Simulation summary

Al1 Fe3 Ga1 (R-3m), Cd substitutional on Al (CdAl), 25% Cd-doped by SOGGA → average DOS within approximately ±0.4 eV of the Fermi level 0.817 states/eV per atom, spin polarization near EF -29.46 %, cell spin magnetic moment 22.33 μ_B, maximum site-projected spin moment 1.993 μ_B
Cu3SbS4 (Pmn21), Be substituting for Cu (site 2 of 2), 1 in 12 by r2SCAN+SOC → average DOS within approximately ±0.4 eV of the Fermi level 0.358 states/eV per atom
S4 Sn1 W1 (Pmmn) by optB86b-vdW → average DOS within approximately ±0.4 eV of the Fermi level 0.384 states/eV per atom
La8 N1 P3 Te4 (R-3m), neutral La self-interstitial (La_{i}), supercell of 32 atoms by TM → average DOS within approximately ±0.4 eV of the Fermi level 0.420 states/eV per atom
Ta5Nb2MoC8 (C2/m) by DFT (r2SCAN) → average DOS within approximately ±0.4 eV of the Fermi level 0.319 states/eV per atom
Al1 Co1 Ge1 (P4/nmm), Pb substitutional on Ge (PbGe), 1-in-8 replacement by DFT-PBEsol → average DOS within approximately ±0.4 eV of the Fermi level 0.477 states/eV per atom, spin polarization near EF 11.96 %, cell spin magnetic moment 3.432 μ_B, maximum site-projected spin moment 0.470 μ_B
Ag1 In4 Y5 (P4/mmm), Ge substitutional on In (GeIn) (14-fold site), 1-in-16 replacement by DFT-PBEsol → average DOS within approximately ±0.4 eV of the Fermi level 0.699 states/eV per atom
Bi1 O2 Y2 (I4/mmm), In substitutional on Bi (InBi), 1-in-5 replacement by DFT (r2SCAN) → average DOS within approximately ±0.4 eV of the Fermi level 0.217 states/eV per atom
Nb1 Se8 Ta1 Y2 (C2) by DFT-PBEsol → average DOS within approximately ±0.4 eV of the Fermi level 0.147 states/eV per atom, formation energy referenced to the C2/c phases of YNbSe4 and YTaSe4 -0.193 meV/atom
CrNi7 (P4/mmm), Mo substituting for Cr, 1 in 4 by DFT-PBEsol (remark: doubtful) → average DOS within approximately ±0.4 eV of the Fermi level 1.582 states/eV per atom, spin polarization near EF -9.94 %, cell spin magnetic moment 1.046 μ_B, maximum site-projected spin moment 1.157 μ_B
O1 Sc1 Y3 (R-3m), C substitutional on O (CO), 1-in-7 replacement by DFT (r2SCAN) → average DOS within approximately ±0.4 eV of the Fermi level 1.200 states/eV per atom
Sc2PBi (R-3m), La substituting for Sc, 1 in 14 by DFT-PBEsol → average DOS within approximately ±0.4 eV of the Fermi level 0.555 states/eV per atom